DFT results

Formula	Symmetry	Functional	Result	measured
rhombohedral KMnP3O9	R3	r2SCAN+U shifted to the HSE06 gap	refractive index perpendicular to the c axis at 589 nm 1.53; n (E ∥ c, λ = 589 nm) 1.51	-
BiMn(BO3)2	P-1	r2SCAN+U shifted to the HSE06 gap	index of refraction at 589 nm along a principal axis tilted 63° from b 2.00; RI at 589 nm (30° from the c axis) 2.19; index of refraction at 589 nm along a principal axis tilted 27° from b 2.27	-
RbVOF3	Pbam	r2SCAN+U shifted to the HSE06 gap	n (E ∥ a, λ = 589 nm) 1.66; RI at 589 nm (along b) 1.61; n (E ∥ c, λ = 589 nm) 1.50	-
triclinic C16H18Cu3N2O18P4	P-1	r2SCAN+rVV10 shifted to the HSE06 gap	real part of the refractive index at 589 nm with the electric field 36° off the a axis 1.56; RI at 589 nm (46° from the c axis) 1.74; index of refraction at 589 nm along a principal axis tilted 51° from b 1.85	-
tetragonal Y2Ti2O5S2	I4/mmm	r2SCAN shifted to the HSE06 gap	refractive index perpendicular to the c axis at 589 nm 2.48; n (E ∥ c, λ = 589 nm) 2.54	-
C14H12N2O	P-1	r2SCAN+rVV10 shifted to the HSE06 gap	RI at 589 nm (43° from the c axis) 1.61; real part of the refractive index at 589 nm with the electric field 45° off the a axis 1.95; index of refraction at 589 nm along a principal axis tilted 41° from b 2.06	-
triclinic K2NaH2IO6·4H2O	P-1	r2SCAN+rVV10 shifted to the HSE06 gap	real part of the refractive index at 589 nm with the electric field 41° off the a axis 1.59; RI at 589 nm (42° from the c axis) 1.61; index of refraction at 589 nm along a principal axis tilted 51° from b 1.62	-
orthorhombic SrHfO3	Pnma	r2SCAN shifted to the HSE06 gap	n (E ∥ a, λ = 589 nm) 1.98; RI at 589 nm (along b) 1.98; n (E ∥ c, λ = 589 nm) 1.99	-
C20H24N6NiO4	P-1	r2SCAN+rVV10 shifted to the HSE06 gap	real part of the refractive index at 589 nm with the electric field 44° off the a axis 1.73; RI at 589 nm (34° from the c axis) 1.90; index of refraction at 589 nm along a principal axis tilted 24° from b 2.07	-
monoclinic Tl2MgPu3O12	C2/m	r2SCAN shifted to the HSE06 gap	real part of the refractive index at 589 nm with the electric field 13° off the a axis 2.19; RI at 589 nm (along b) 2.42; RI at 589 nm (43° from the c axis) 2.48	-
monoclinic Tl2Sc2USe6	C2/m	r2SCAN+rVV10 shifted to the HSE06 gap	RI at 589 nm (7° from the c axis) 2.69; real part of the refractive index at 589 nm with the electric field 14° off the a axis 2.79; index of refraction at 589 nm along a principal axis tilted 10° from b 2.81	-
Ac5Ta2O12	C2/m	r2SCAN shifted to the HSE06 gap	n (E ∥ c, λ = 589 nm) 1.94; RI at 589 nm (along b) 2.07; refractive index n at 589 nm for polarisation normal to (100) 2.08	-
trigonal RbTaTeO6	P-31c	r2SCAN shifted to the HSE06 gap	refractive index perpendicular to the c axis at 589 nm 1.86; n (E ∥ c, λ = 589 nm) 1.73	-
monoclinic Zn2TcBr8	C2/m	r2SCAN+rVV10 shifted to the HSE06 gap	RI at 589 nm (along b) 2.44; real part of the refractive index at 589 nm with the electric field 14° off the a axis 2.59; RI at 589 nm (14° from the c axis) 2.75	-
CsUNb2O8	P-3m1	r2SCAN+U shifted to the HSE06 gap	refractive index perpendicular to the c axis at 589 nm 1.80; n (E ∥ c, λ = 589 nm) 1.86	-
LiTiON	Pmmn	r2SCAN shifted to the HSE06 gap	n (E ∥ a, λ = 589 nm) 3.00; RI at 589 nm (along b) 3.33; n (E ∥ c, λ = 589 nm) 2.52	-
rhombohedral Na3CoSc3O8	R-3m	r2SCAN+U shifted to the HSE06 gap	refractive index perpendicular to the c axis at 589 nm 2.15; n (E ∥ c, λ = 589 nm) 1.91	-
tetragonal AgAlGeSe4	I-4	r2SCAN+rVV10 shifted to the HSE06 gap	refractive index perpendicular to the c axis at 589 nm 2.82; n (E ∥ c, λ = 589 nm) 2.79	-
orthorhombic CaSc2S4	Pnma	r2SCAN shifted to the HSE06 gap	n (E ∥ a, λ = 589 nm) 2.68; RI at 589 nm (along b) 2.77; n (E ∥ c, λ = 589 nm) 2.76	-
GaTeS3	P21/c	r2SCAN+rVV10 shifted to the HSE06 gap	real part of the refractive index at 589 nm with the electric field 51° off the a axis 1.49; RI at 589 nm (26° from the c axis) 3.03; RI at 589 nm (along b) 3.02	-
tetragonal Ag2MgSiS4	I-42m	r2SCAN shifted to the HSE06 gap	refractive index perpendicular to the c axis at 589 nm 2.35; n (E ∥ c, λ = 589 nm) 2.46	-
monoclinic RbBiCl4	C2/c	r2SCAN shifted to the HSE06 gap + SOC	RI at 589 nm (32° from the c axis) 1.91; real part of the refractive index at 589 nm with the electric field 44° off the a axis 1.97; RI at 589 nm (along b) 1.98	-
trigonal Cs2CmF6	P-3m1	r2SCAN shifted to the HSE06 gap	refractive index perpendicular to the c axis at 589 nm 1.59; n (E ∥ c, λ = 589 nm) 1.56	-
behoite (Be(OH)2)	-	r2SCAN shifted to the HSE06 gap	n (E ∥ a, λ = 589 nm) 1.54; RI at 589 nm (along b) 1.54; n (E ∥ c, λ = 589 nm) 1.53	refractive index = 1.544 (behoite (β), mean or single listed index)